Calculated properties

At the r2SCAN level, Cs3HfF8 (I-42m) shows an E_f of -3.2 eV per atom.